Computed values

## isolated slab with 8 metal-atom layers built from bulk ferroelectric Pca21 ZrO₂ in the (011) orientation, polar axis ∥ c, H₂O adsorbed on both sides (3 per side per 38 Å² cell), the positive side losing 1 H⁺ per cell to the negative side
r²SCAN on r²SCAN+rVV10 geometries results
remark: not checked against measurements
E_surf (mean of both faces, relative to the crystal and free H2O at 0 K): -0.16 J m-2
E_rel w.r.t. monoclinic P21/c bulk and H₂O(g) at 0 K: 3.8 meV per cation
total energy of the corresponding bulk phase relative to the bulk m-phase (P21/c): 50.0 meV per cation

## a free-standing (100) film of 6 cation layers cut from non-polar orthorhombic (Pbcn) HfO2, indexed on a 4.9 × 5.7 × 5.2 Å cell, in-plane lattice relaxed, with areas as cut, bare
LDA on r²SCAN+rVV10 geometries results
remark: not checked against measurements
E_surf (mean of both faces): 2.10 J m-2
ΔE_tot w.r.t. the bulk P21/c phase: 834.3 meV per cation
total energy of the corresponding bulk phase relative to the bulk m-phase (P21/c): 184.9 meV per cation
abs(E_vac(top face) − E_vac(bottom face)): 0.00 eV

## isolated slab with 6 metal-atom layers built from bulk P21/c Hf₀.₅Zr₀.₅O₂ in the (001) orientation, Hf and Zr ordered in alternating planes, 2 × (O → NH) per face per 27 Å² surface cell
LDA on r²SCAN+rVV10 geometries results
remark: not checked against measurements
E_surf (mean of both faces, relative to the crystal and free NH3 and H2O at 0 K): 2.99 J m-2
ΔE vs. bulk m-phase (P21/c) and free NH₃ and H₂O at 0 K: 828.2 meV per cation
total energy of the corresponding bulk phase relative to the bulk m-phase (P21/c): 0.3 meV per cation
energy of reaction of the bare film with NH₃ to release H₂O, per O replaced by NH (exothermic if negative): 0.902 eV